Calculations on an In atom (neighbours O at 2.06, 2.07, 2.13, 2.17 and 2.30 Å; nearest metal In at 3.19 Å; 2.55 Å from the defect) at interstitial H (charge +1; as a hydroxyl; nearest metals In at 2.6 Å, In at 2.6 Å, In at 2.9 Å, In at 3.4 Å and In at 3.5 Å) in non-crystalline In-Zn oxide of metal composition In:Zn = 2:1 with LAK ΔSCF on r2SCAN geometries (remark: not checked against measurements; a learned potential made the glass; without the cell's charged background, about 0.2 eV higher per unit of positive charge) yield an In 3d core-level binding energy shift relative to the In average in the defect-free film of -0.15 eV.
Calculations on W-site Re at an edge dislocation with b ∥ ⟨100⟩ in W (Im-3m) (dislocation with b = ⟨100⟩ lying along ⟨011⟩ in the (011) slip plane, defect–image distance 8.9 Å along the line) with PBEsol yield a distance between Re and its closest neighboring atom at the core of 2.54 Å, a Löwdin Q(Re), core site of 0.17 e, a distance of the lowest-energy site from the dislocation core centre of 1.7 Å and an excess Voronoi volume of its most stable site in the clean dislocation core of -5.7 %.
With r2SCAN on r2SCAN+rVV10 geometries, we obtain for the reaction P=O + HCl → P(Cl)-OH of one molecule with one P=O bond in borophosphosilicate glass with three B and two P to 14 Si (modelled as Si28B6P4O75) (at one 1.45 Å bond picked as typical, with the attacked P bonded to O at 1.45, O at 1.56, O at 1.56 and O at 1.58 Å, and the double bond's O to 1 P) (remark: not checked against measurements; the glass is a bond-switching model; includes a lasting rearrangement of the glass) an energy of the unreacted molecule adjacent to the bond vs. the isolated molecule and guest-free glass of -0.19 eV.
With ωB97X-D3(BJ), we obtain for gaseous Co(NH2)(iPr-amd)⁺ (quintet, cation of: amido(N,N'-diisopropylacetamidinato)cobalt) (remark: a ground state's spin is unsure) a Hirshfeld charge of the cobalt atom of 0.46 e, a net Hirshfeld charge on the amido (NH2) group of -0.10 e, a net Hirshfeld charge of the N,N'-di(isopropyl)acetamidinato ligand of 0.64 e, a Hirshfeld ρ_s(Co) of 2.65, a Hirshfeld spin population on the NH2 ligand of 0.31 and a Hirshfeld spin population on the N,N'-diisopropylacetamidinato ligand of 1.05.
With r2SCAN+rVV10, we obtain for initially bare Ge(100), with buckled dimers (p(2×2)), after adsorbing 1.6 I per nm² (1.28 nm² cell) (remark: from a provisional projection) a mean ICOHP for I-Ge pairs where the added I binds to 1 Ge of -4.96 eV and a mean BO(I–Ge) by ICOBI, added I bonded to 1 Ge of 0.93.
With RPBE on r2SCAN geometries, we obtain for Ga migration by the vacancy mechanism in NbAl3 (I4/mmm) (on Al's site, paired with a vacancy of Al, rich limits set by the pure elements or spontaneous vacancies, ignoring other compounds) (remark: the same calculation in r2SCAN missed its lab check; diffusion in real samples may be far faster) a diffusion activation energy at the equilibrium vacancy concentration under Nb-rich conditions of 2.45 eV and a diffusion activation energy at the equilibrium vacancy concentration under Al-rich conditions of 3.01 eV.
Calculations on a chromium-for-indium substitution in bixbyite In2O3 (indium site of point symmetry C2, charge-neutral, total spin moment 3 μ_B per defect, defect density 1e20 cm⁻³) with PBEsol (partly with r2SCAN force constants) + T-matrix and Boltzmann transport (remark: the same calculation in r2SCAN missed its lab check; leaves out scattering by the defect's spin or reorientation; sensitive to a small gap between the defect's levels) yield an average phonon-defect scattering rate at 0.5 THz due to the mass difference only of 0.0050 ns⁻¹, an average phonon-defect scattering rate at 1 THz due to the mass difference only of 0.077 ns⁻¹, an average phonon-defect scattering rate at 1.5 THz due to the mass difference only of 0.38 ns⁻¹, an average phonon-defect scattering rate at 2 THz due to the mass difference only of 1.2 ns⁻¹, an average phonon-defect scattering rate at 3 THz due to the mass difference only of 6.3 ns⁻¹ and an average phonon-defect scattering rate at 4 THz due to the mass difference only of 23 ns⁻¹.
Calculations on C on O's site next to F on O's site in HfO2 (Pca21) (charge +2, spin 1/2, on the O site with 3 Hf at a mean 2.10 Å and the O site with 3 Hf at a mean 2.10 Å, about C1 symmetry, nucleus: Hf with 7 O at 2.04 to 2.21 Å and 1 C at 2.85 Å, 2.85 Å from the atom with the most spin) with r2SCAN on HSE06 geometries (remark: the electron may be partly the host's own; the isotropic part lacks core polarization) yield a ¹⁷⁷Hf isotropic hyperfine parameter a_iso of 6.42 MHz and a dipolar ¹⁷⁷Hf hyperfine coupling constant T (A∥ = a_iso + 2T) of 1.10 MHz.
With harmonic transition-state theory on r2SCAN+rVV10//rev-vdW-DF2, we obtain for cleavage of hydrogen from surface-bound CH3CH(CH3)NH2, with CH3CH(CH2)NH2 and H both staying adsorbed, on NiAl(100) terminated by aluminum (remark: the same calculation in rev-vdW-DF2 missed its lab check on barriers) a log10 k_fwd (s⁻¹) at 200 °C of 3.1, a log10 k_fwd (s⁻¹) at 300 °C of 4.7, a log10 k_fwd (s⁻¹) at 400 °C of 5.8, a log10 of the reverse reaction rate per site in s⁻¹ at unit coverages and 300 °C of -3.2 and a log10 of the reactive sticking coefficient at 300 °C of 0.0.
Calculations on O_i at the Frank partial (vacancy type) in Si (Fd-3m) (Burgers vector 1/3⟨111⟩, line along ⟨110⟩, fault plane (111), core structure: 5/7 ring, with every atom fourfold, one defect per 15.4 Å of line) with r2SCAN (remark: this method missed its lab check) yield a defect–dislocation binding energy at E_F = E_V + 0.15 eV, positive for attraction of 1.42 eV and a defect–dislocation binding energy at E_F = E_V + 0.54 eV, positive for attraction of 1.42 eV.
Calculations on an O atom (bonded to 2 In and 1 Ga; 3.91 Å from the defect) at interstitial H (charge -1; as H on metal; nearest metals In at 1.8 Å, In at 2.1 Å, In at 2.8 Å, In at 2.9 Å and In at 3.5 Å) in amorphous In-Ga oxide (In:Ga = 3:1) with LAK on r2SCAN geometries (remark: such values missed their lab check; a learned potential made the glass; usually not the lowest form at this charge) yield an oxygen-17 quadrupolar coupling C_Q of 5.09 MHz.
With PBE0-D3(BJ)/SMD//B3LYP-D4, we obtain for the aqueous oxidation of the Si-H bond of Si-H at a corner of a ten-atom cage cut from silicon and capped with H, as on a (111) face (a cluster model of silicon) by H2O2 with HCl (microsolvated by 3 additional waters, 1 M etchant with its components preassociated, oxidation in a single step) (remark: this method missed its lab check; B3LYP-D4 and ωB97M-V disagree, so the saddle may be misplaced) an activation free energy at 25 °C (largest rise from the reactants or any earlier minimum) of 114.4 kJ mol⁻¹ and a log10(k_Eyring/s⁻¹) per bond at 25 °C with 1 mol/L pre-associated etchant of -7.2.